Simulation summary

Crystal, Case, Functional, Remark, Result
anatase (TiO₂), "Cr at the Ti position, most stable geometry for each charge state", DFT-HSE06, an unsure charge correction; the supercell may bias an open shell's anisotropy; not checked against measurements, transition level above the valence band top at a hydrostatic volume change of +1.5% (0/-1) 1.814 eV; transition level above the valence band top at +2% biaxial strain in the (001) plane (0/-1) 1.701 eV; transition level above the valence band top at +1% strain under uniaxial stress along [100] in the most favourable orientation (0/-1) 1.851 eV
cubic Y₂O₃, "O vacancy, M_tot = 0 μ_B at q = +2, M_tot = 1 μ_B at q = +1", r2SCAN + one-dimensional multiphonon theory with HSE06 coupling, "the host also self-traps holes; other routes probably dominate; such values missed their lab check badly, and real capture can be far faster", direct multiphonon capture cross-section at 300 K (hole capture at charge +1) 1.7e-24 cm²